{"formula": "V₂La₅O₁₂", "sg": "No. 5", "case": "(100) surface plane, outermost layer 2 La, subsurface 4 O, from the bulk band edges", "xc": "r2SCAN+U", "ionization potential [eV]": 2.60}
{"formula": "muriate of potash", "case": "migration of the chlorine vacancy, rock-salt, q = +1", "xc": "HSE", "migration energy for a nearest-neighbour jump of 4.45 Å [eV]": 0.66}
{"formula": "TiLaF₇", "sg": "No. 14", "case": "(100) surface plane, outermost layer F, subsurface TiF₄, from the bulk band edges", "xc": "r²SCAN", "conduction band minimum below the vacuum level [eV]": 5.12}
{"formula": "CoBaP₂O₇", "sg": "No. 2", "case": "(001) surface plane, outermost layer BaO, subsurface PO₂, from the bulk band edges", "xc": "HSE", "ionization potential [eV]": 6.35}
{"formula": "YPSe3S", "sg": "P-1", "case": "Mg on Y's site", "xc": "DD-RSH-CAM", "(0/−) CTL above the VBM [eV]": 0.92, "(0/−) CTL below the CBM [eV]": 1.68}
{"formula": "NaCaSiO3(OH)", "sg": "P21", "case": "F on O's site, site 2a at 0.18 0.0 0.8", "xc": "r2SCAN with HSE06 band edges", "(+/−) CTL above the VBM [eV]": 4.20, "(+/−) CTL below the CBM [eV]": 2.10}
{"formula": "Pb₀.₂₅₇Sr₀.₇₄₃Te", "sg": "No. 225", "case": "substitutionally disordered alloy", "xc": "r2SCAN+rVV10", "average Pb–Te bond length [Å]": 3.29, "average Sr–Te bond length [Å]": 3.32}
{"formula": "chalcopyrite AlInAs₂", "case": "arsenic-on-aluminum antisite", "xc": "r2SCAN+rVV10 with HSE06 band edges", "(2+/+) CTL above the VBM [eV]": 0.54, "(2+/+) CTL below the CBM [eV]": 1.10, "(+/0) CTL above the VBM [eV]": 0.95, "(+/0) CTL below the CBM [eV]": 0.68}